Computed values

With r2SCAN+rVV10, we obtain for Pd substituting for Ni (4-fold site) in Ca2Ni3GaSi4 in C222 (1 in 9) a substitution energy of -0.6 eV.
With optB88-vdW, we obtain for a Hf-on-Ta substitution in Ta2WMo2Si3 in No. 15 (on 1 of 8 sublattice sites) (remark: doubtful: it includes the strain energy of another functional's geometry) a substitution energy of -0.3 eV.
Calculations on an Au-on-Rh substitution (8-fold site) in Rh3NiZn4 in No. 123 (on 1 of 12 sublattice sites) with PET-MAD-S 1.6 (machine-learned potential) yield a substitution energy of -0.1 eV.
With PET-OMat-S (machine-learned potential), we obtain for a Zr-on-Hf substitution in Ba2LaHfO6 in No. 12 (on 1 of 4 sublattice sites) a substitution energy of 0.4 eV.
Calculations on Si substituting for Sb in CdSb2 in I4122 (1 in 16) with HSE06 (remark: doubtful: it includes the strain energy of another functional's geometry) yield a substitution energy of 1.6 eV.
Calculations on a Cu-on-Cd substitution (site 1 of 2) in ordered Cd0.5Zn0.5Se0.75Te0.25 in No. 160 (on 1 of 8 sublattice sites) with HSE06 (remark: doubtful: it includes the strain energy of another functional's geometry) yield a substitution energy of 1.8 eV.
With r²SCAN, we obtain for a Se-on-P substitution in U2PN2 in No. 164 (on 1 of 6 sublattice sites) (remark: doubtful: it includes the strain energy of another functional's geometry) a substitution energy of -0.8 eV.
With r²SCAN, we obtain for a Si-on-As substitution in La6As2P3Se in No. 2 (on 1 of 6 sublattice sites) a substitution energy of 2.5 eV.
Calculations on Cu substituting for Fe in FeRh2Se4 in P-1 (1 in 4) with PBEsol yield a substitution energy of 0.2 eV.
Calculations on a Sb-on-Sn substitution in PbSnTe2 in No. 38 (on 1 of 6 sublattice sites) with rev-vdW-DF2 (remark: doubtful) yield a substitution energy of 0.6 eV.
Calculations on a Ga-on-Au substitution in Pd2Au in No. 139 (on 1 of 9 sublattice sites) with BEEF-vdW (remark: doubtful: it includes the strain energy of another functional's geometry) yield a substitution energy of -1.3 eV.
With PET-OMat-S (machine-learned potential), we obtain for a Sb-on-Se substitution in HfPtS2Se2 in No. 164 (on 1 of 8 sublattice sites) (remark: doubtful: it includes the strain energy of another functional's geometry) a substitution energy of 0.7 eV.
With r²SCAN, we obtain for Al substituting for Ge in BaAuGe in P213 (1 in 8) a substitution energy of 0.1 eV.
With PET-OMAD-S (machine-learned potential), we obtain for a P-on-As substitution (site 1 of 7) in ordered In0.125Al0.875As0.875Sb0.125 in No. 8 (on 1 of 21 sublattice sites) a substitution energy of -0.2 eV.
Calculations on a Zn-on-Mg substitution in Mg3Rh3Ge in No. 166 (on 1 of 12 sublattice sites) with r2SCAN+rVV10 yield a substitution energy of 0.1 eV.
With r²SCAN, we obtain for an O-on-N substitution in ZrTa2N in No. 129 (on 1 of 8 sublattice sites) a substitution energy of -1.3 eV.
Calculations on a Se-on-Cl substitution in SrH4O2Cl2 in No. 15 (on 1 of 8 sublattice sites) with HSE06+D3(BJ) (remark: doubtful: it includes the strain energy of another functional's geometry) yield a substitution energy of 3.3 eV.
With PBEsol, we obtain for a La-on-Pu substitution in C15 PuIr2 (on 1 of 8 sublattice sites) a substitution energy of 0.1 eV.
With PBEsol, we obtain for a Zn-on-Ga substitution (site 4 of 5) in ordered In0.375Ga0.625P0.875As0.125 in No. 25 (on 1 of 10 sublattice sites) a substitution energy of 0.7 eV.
Calculations on an Au-on-Pd substitution (site 1 of 4) in Hf2Pd9Sn in No. 123 (on 1 of 18 sublattice sites) with r²SCAN yield a substitution energy of 0.8 eV.
With PBEsol, we obtain for a Sb-on-Al substitution in CaF2-type platinum dialuminide (on 1 of 16 sublattice sites) a substitution energy of 0.9 eV.
With HSE06, we obtain for Bi substituting for Te (site 3 of 7) in HgZn7SeTe7 in Pm (1 in 14) (remark: doubtful: it includes the strain energy of another functional's geometry) a substitution energy of 1.9 eV.
Calculations on a Te-on-Se substitution in B1 cadmium selenide (on 1 of 27 sublattice sites) with r²SCAN yield a substitution energy of 0.7 eV.
Calculations on V substituting for Ge in GeAs2Te4 in R-3m (1 in 4) with r²SCAN (remark: doubtful: it includes the strain energy of another functional's geometry) yield a substitution energy of -1.0 eV.